Simulation summary

- Ba₂InSbSe₅ (#36): r2SCAN+rVV10 total magnetic moment per atom 0.0 μ_B/atom
- Ti2Sb3S4 (P-1): r2SCAN+D4 total magnetic moment per atom 0.0 μ_B/atom
- TlHf₂₁Sb₁₃N₁₅ (#146): r2SCAN total magnetic moment per atom 0.0 μ_B/atom
- CaTi3SiN2 (P4/nmm): r2SCAN (remark: the magnetic order is undecided) total magnetic moment per atom 0.0 μ_B/atom
- Ni₈Ir₁₅Au₄ (#12): r2SCAN (remark: the magnetic order is undecided) total magnetic moment per atom 0.2 μ_B/atom
- Y2CICl (P321): r2SCAN+rVV10 total magnetic moment per atom 0.0 μ_B/atom
- Ag₃NbTe₄ (#215): r2SCAN+rVV10 total magnetic moment per atom 0.0 μ_B/atom
- Li2ZnZr2N4 (Pm): HSE06 total magnetic moment per atom 0.0 μ_B/atom
- K₂Sc₁₂Ge₃PS₁₁ (#1): r2SCAN total magnetic moment per atom 0.0 μ_B/atom
- KGdO₂ (#166): r2SCAN total magnetic moment per atom 0.0 μ_B/atom
- OsAs2Se (P21/c): r2SCAN total magnetic moment per atom 0.0 μ_B/atom
- GeB₄O₇ (#2): r2SCAN total magnetic moment per atom 0.0 μ_B/atom
- Cs₃Sc₈Th₃Se₁₆ (#156): PBEsol total magnetic moment per atom 0.0 μ_B/atom
- LuZrGa₄ (#119): r2SCAN total magnetic moment per atom 0.0 μ_B/atom
- K₃BiO₃ (#217): HSE06 total magnetic moment per atom 0.0 μ_B/atom
- HgAu2SiTe4 (I-42m): r2SCAN+rVV10 total magnetic moment per atom 0.0 μ_B/atom
- LiAlSi₂As₄ (#33): r2SCAN total magnetic moment per atom 0.0 μ_B/atom
- WZ GaAs: r2SCANh total magnetic moment per atom 0.0 μ_B/atom
- Bi₄Ti₃O₁₂ (#9): r2SCAN total magnetic moment per atom 0.0 μ_B/atom
- CuZnAl₂GeSi₂BN₈ (#3): HSE06 total magnetic moment per atom 0.0 μ_B/atom
- LaCo₂B₂ (#139): r2SCAN total magnetic moment per atom 0.0 μ_B/atom
- YMoN2 (Pnma): r2SCAN total magnetic moment per atom 0.0 μ_B/atom
- SrCaCu2Al (Imm2): r2SCAN total magnetic moment per atom 0.0 μ_B/atom
- Mg₇MoSn₈Sb₁₆ (#81): r2SCAN+rVV10 total magnetic moment per atom 0.0 μ_B/atom